Simulation summary

- silicon (111), monolayer hydrogen-terminated (one H per top Si atom), after 5.2 H per nm² are replaced by bromine, reaction H(surface) + 1/2 Br2(g) → Br(surface) + 1/2 H2(g), periodic surface cell, 1.15 nm² in area: HSE06//r2SCAN+rVV10 (remark: r2SCAN+rVV10 missed its lab check on metals) mean reaction energy between zero coverage and this coverage -1.18 eV
- initially bare TiN(100), after replacing 5.6 N per nm² by 2 O each, reaction N(surface) + O2(g) → 2 O(surface) + 1/2 N2(g), periodic surface cell, 0.71 nm² in area: r2SCAN+rVV10 (remark: not checked against measurements; a rebuilt layer, which a real surface needn't reach) mean reaction energy between zero coverage and this coverage -6.17 eV
- initially bare Al(110), after adsorbing 1.1 N per nm², reaction 1/2 N2(g) → N(surface), 0.90 nm² cell: rev-vdW-DF2//r2SCAN+rVV10 (remark: r2SCAN+rVV10 missed its lab check) mean reaction energy between zero coverage and this coverage -1.25 eV
- hydroxylated monoclinic HfO2(001), with 7.6 bridging OH per nm², after replacing 1.9 OH per nm² by F, reaction OH(surface) + HF(g) → F(surface) + H2O(g), 1.05 nm² cell: HSE06//r2SCAN+rVV10 (remark: not checked against measurements) mean reaction energy between zero coverage and this coverage -0.48 eV, interval-averaged reaction energy (coverage from 0.9/nm² to the current coverage) -0.48 eV
- α-Al2O3(0001) (initially bare) after replacement of 2.9 O/nm² with 2 Br per O, reaction O(surface) + Br2(g) → 2 Br(surface) + 1/2 O2(g), periodic surface cell, 1.37 nm² in area: HSE06//r2SCAN+rVV10 (remark: not checked against measurements; a rebuilt layer, which a real surface needn't reach) mean reaction energy between zero coverage and this coverage 0.09 eV
- (010) surface of NiSi (indexed in Pnma with b as the shortest axis), initially clean, following adsorption of 14.2 bromine atoms per nm², reaction HBr(g) → Br(surface) + 1/2 H2(g), periodic surface cell, 1.13 nm² in area: RPBE//r2SCAN+rVV10 (remark: not checked against measurements; a rebuilt layer, which a real surface needn't reach; the starting surface has a lower form) mean reaction energy between zero coverage and this coverage -0.38 eV
- Cl/Pt(110) with 1.1 Cl atoms nm⁻² adsorbed on the originally clean surface, reaction HCl(g) → Cl(surface) + 1/2 H2(g), periodic surface cell, 0.87 nm² in area: r2SCAN+rVV10 (remark: this method missed its lab check; its electronic state is in doubt; r2SCAN+rVV10's magnetism here may be an artefact) mean reaction energy between zero coverage and this coverage -1.20 eV
- initially bare Si0.5Ge0.5(100), with buckled dimers (p(2×2)), after adsorbing 4.9 F per nm², reaction HF(g) → F(surface) + 1/2 H2(g), 1.23 nm² cell: r2SCAN+rVV10 (remark: this method missed its lab check on metals; a rebuilt layer, which a real surface needn't reach; one random arrangement of the alloy) mean reaction energy between zero coverage and this coverage -1.68 eV
- restructured a-Si3N4 with NH2 and NH groups after substituting Br for 3.4 NH2 groups per nm², reaction NH2(surface) + HBr(g) → Br(surface) + NH3(g), periodic surface cell, 1.16 nm² in area: rev-vdW-DF2//r2SCAN+rVV10 (remark: not checked against measurements; a rebuilt layer, which a real surface needn't reach; its edge-sharing tetrahedra may be unusually reactive; one patch of a glass that a learned potential made) mean reaction energy between zero coverage and this coverage -0.32 eV, interval-averaged reaction energy (coverage from 2.6/nm² to the current coverage) -0.24 eV
- germanium (100) surface, initially bare with p(2×2) buckled dimers, after adsorption of 4.7 × 10¹⁴ HF molecules/cm², reaction HF(g) → HF(surface, split or whole), periodic surface cell, 1.28 nm² in area: rev-vdW-DF2//r2SCAN+rVV10 (remark: r2SCAN+rVV10 missed its lab check on metals; a rebuilt layer, which a real surface needn't reach) mean reaction energy between zero coverage and this coverage -1.06 eV, interval-averaged reaction energy (coverage from 3.1/nm² to the current coverage) -0.64 eV
- clean (110) surface of rutile-phase TiO2 following HF adsorption to a coverage of 0.9 molecules/nm², reaction HF(g) → HF(surface, split or whole), periodic surface cell, 1.15 nm² in area: HSE06//r2SCAN+rVV10 (remark: not checked against measurements; sensitive to the slab's thickness) mean reaction energy between zero coverage and this coverage -1.46 eV
- AlN(10-10), with one F on each top Al and one H on each top N, after adsorbing 6.5 HF per nm², reaction HF(g) → HF(surface, split or whole), periodic surface cell, 0.93 nm² in area: r2SCAN+rVV10 (remark: not checked against measurements; a rebuilt layer, which a real surface needn't reach) mean reaction energy between zero coverage and this coverage -1.30 eV, interval-averaged reaction energy (coverage from 4.3/nm² to the current coverage) -1.65 eV
- α-cristobalite SiO2(101) with 4.9 F per nm², after adsorbing 4.9 HF per nm², reaction HF(g) → HF(surface, split or whole), 1.63 nm² cell: RPBE//r2SCAN+rVV10 (remark: not checked against measurements; a rebuilt layer, which a real surface needn't reach) mean reaction energy between zero coverage and this coverage -0.29 eV, interval-averaged reaction energy (coverage from 3.7/nm² to the current coverage) -0.18 eV
- initially clean bixbyite In2O3(111) with 3.4 O atoms per nm² each replaced by 2 F, reaction O(surface) + 2 HF(g) → 2 F(surface) + H2O(g), periodic surface cell, 1.78 nm² in area: HSE06//r2SCAN+rVV10 (remark: not checked against measurements; a rebuilt layer, which a real surface needn't reach) mean reaction energy between zero coverage and this coverage -1.59 eV, interval-averaged reaction energy (coverage from 1.7/nm² to the current coverage) -1.21 eV
- monolayer MoS2, after adsorbing 2.9 F per nm², reaction 1/2 F2(g) → F(surface), 1.40 nm² cell: r2SCAN+rVV10 (remark: not checked against measurements; a rebuilt layer, which a real surface needn't reach; its electronic state is in doubt) mean reaction energy between zero coverage and this coverage -1.36 eV, interval-averaged reaction energy (coverage from 1.4/nm² to the current coverage) -1.78 eV
- initially clean NiAl(110) after adsorption of 13.0 Br atoms per nm², reaction 1/2 Br2(g) → Br(surface), periodic surface cell, 0.92 nm² in area: rev-vdW-DF2//r2SCAN+rVV10 (remark: r2SCAN+rVV10 missed its lab check; a rebuilt layer, which a real surface needn't reach) mean reaction energy between zero coverage and this coverage -1.48 eV, interval-averaged reaction energy (coverage from 8.7/nm² to the current coverage) -1.10 eV
- F/Ir(111) with 7.9 F atoms nm⁻² adsorbed on the originally clean surface, reaction HF(g) → F(surface) + 1/2 H2(g), periodic surface cell, 0.76 nm² in area: RPBE//r2SCAN+rVV10 (remark: r2SCAN+rVV10 missed its lab check) mean reaction energy between zero coverage and this coverage 0.61 eV
- initially clean RuAl(110) after adsorption of 16.0 H atoms per nm², reaction 1/2 H2(g) → H(surface), periodic surface cell, 1.00 nm² in area: rev-vdW-DF2//r2SCAN+rVV10 (remark: r2SCAN+rVV10 missed its lab check; r2SCAN+rVV10's magnetism here may be an artefact) mean reaction energy between zero coverage and this coverage -0.53 eV, interval-averaged reaction energy (coverage from 12.0/nm² to the current coverage) -0.35 eV
- O/Rh(100) with 20.9 O atoms nm⁻² adsorbed on the originally clean surface, reaction O(g) → O(surface), periodic surface cell, 1.15 nm² in area: rev-vdW-DF2//r2SCAN+rVV10 (remark: r2SCAN+rVV10 missed its lab check; a rebuilt layer, which a real surface needn't reach; its electronic state is in doubt; r2SCAN+rVV10's magnetism here may be an artefact; this coverage is unstable against its neighbours, or a lower structure was missed) mean reaction energy between zero coverage and this coverage -4.51 eV
- rearranged form of bare C54-TiSi2(001), after adsorbing 5.1 H per nm², reaction 1/2 H2(g) → H(surface), periodic surface cell, 1.57 nm² in area: rev-vdW-DF2//r2SCAN+rVV10 (remark: not checked against measurements) mean reaction energy between zero coverage and this coverage -0.17 eV, interval-averaged reaction energy (coverage from 3.8/nm² to the current coverage) -0.26 eV
- H-adsorbed a-InGaZnO4 (surface density 6.9 H nm⁻², no preadsorbed species), reaction H(g) → H(surface), periodic surface cell, 1.16 nm² in area: HSE06//r2SCAN+rVV10 (remark: not checked against measurements; a rebuilt layer, which a real surface needn't reach; one patch of a glass that a learned potential made) mean reaction energy between zero coverage and this coverage -2.79 eV
- 4H-SiC(0001) slab with each top Si singly terminated by OH, after one-for-one replacement of OH with F to a coverage of 6.1 F/nm², reaction OH(surface) + 1/2 F2(g) → F(surface) + 1/2 O2(g) + 1/2 H2(g), periodic surface cell, 0.98 nm² in area: rev-vdW-DF2//r2SCAN+rVV10 (remark: r2SCAN+rVV10 missed its lab check on metals; on the hexagonally stacked one of this polytype's two terraces; the starting surface has a lower form) mean reaction energy between zero coverage and this coverage -0.49 eV
- initially bare wurtzite ZnO(10-10), after replacing 0.7 O per nm² by 2 F each, reaction O(surface) + F2(g) → 2 F(surface) + 1/2 O2(g), 1.34 nm² cell: RPBE//r2SCAN+rVV10 (remark: not checked against measurements) mean reaction energy between zero coverage and this coverage -4.40 eV
- S/Ni(111) with 6.4 S atoms nm⁻² adsorbed on the originally clean surface, reaction 1/2 S2(g) → S(surface), periodic surface cell, 0.62 nm² in area: RPBE//r2SCAN+rVV10 (remark: r2SCAN+rVV10 missed its lab check; its electronic state is in doubt) mean reaction energy between zero coverage and this coverage -2.04 eV, interval-averaged reaction energy (coverage from 4.8/nm² to the current coverage) -1.53 eV